Simulation summary

Mg-Si co-doped wurtzite GaN with 12.5% Mg and 12.5% Si on the cation sites, stress-free, one quasi-random Ga36Mg6Si6N48 cell, single domain | DFT-LDA (remark: not checked against measurements) | piezoelectric constant e33: 0.93 C/m² | piezoelectric constant e31: -0.47 C/m² | piezoelectric constant e15: -0.33 C/m² | piezoelectric constant e31,f of a clamped film: -0.73 C/m²